First-principles data

Crystal  Case  Theory  Remark  XPS chemical shift of O 1s vs. O bonded to 2 H in H2O(g) (adsorbate-free surface work function added) [eV]
adsorbate-free Ru (0001) facet  O atom (bonded to C and Ru, and to Ru of the surface; O-C 1.39 Å, O-Ru 2.08 Å, O-surface Ru 2.04 Å) of intact adsorbed Ru(acac)3, coverage 0.63 per nm²  PBEsol ΔSCF on r²SCAN+rVV10 geometries  not checked against measurements; partly dissociated, with a bond stretched by over 18%  -3.27